First-principles data

HSE06 hybrid DFT gives KInS2 (#33) ((100) biaxial strain, ε = +2%) a calculated lowest direct bandgap of 3.009 eV. HSE06+D3 predicts that CCl4 (#15) has a calculated lowest direct bandgap of 6.314 eV.